DFT results

| compound | space group | system | functional | remark | p-orbital spin population in the atom's PAW sphere [electrons] |
|---|---|---|---|---|---|
| monoclinic hafnium oxide | P21/c | Al_Hf–Nb_Hf, charge +1, spin 1/2, about C1 symmetry, nucleus: O with 1 Al at 2.07 Å and 2 Hf at 2.28 to 2.32 Å, with the most spin | hybrid DFT (HSE06) | a lower, rearranged state exists | 0.692 |
| monoclinic gallium oxide | - | Li_Ga–N_O, charge +2, spin 1/2, on the Ga site with 4 O at a mean 1.84 Å and the O site with 3 Ga at a mean 1.87 Å, about C1 symmetry, nucleus: Li with 4 O at 1.73 to 2.12 Å, 1 N at 2.15 Å and 1 Ga at 2.42 Å, part of the defect, 2.15 Å from the atom with the most spin | hybrid DFT (HSE06) | - | 0.001 |
| wurtzite aluminum nitride | - | Li_Al–Y_Al, charge -1, spin 1/2, about Cs symmetry, nucleus: Li with 4 N at 1.95 to 2.18 Å, part of the defect, 2.18 Å from the atom with the most spin | hybrid DFT (HSE06) | - | 0.001 |
| θ-alumina | - | V_Al–H_i, charge 0, spin 1, on the Al site with 4 O at a mean 1.77 Å, about C1 symmetry, nucleus: O with 3 Al at 1.80 to 1.94 Å, 3.05 Å from the atom with the most spin | hybrid DFT (HSE06) | - | 0.430 |
| m-zirconia | - | Si_Zr–Si_Zr, charge +1, spin 1/2, about C1 symmetry, nucleus: O with 4 Zr at 2.15 to 2.37 Å, 2.5 Å from the atom with the most spin | hybrid DFT (HSE06) | - | 0.035 |
| MgO (magnesium oxide) | Fm-3m | B_Mg–N_O, charge +1, spin 1/2, about Cs symmetry, nucleus: O with 6 Mg at 2.08 to 2.18 Å, 2.93 Å from the atom with the most spin, mean of 2 alike | hybrid DFT (HSE06) | this charge is never the stable one | 0.040 |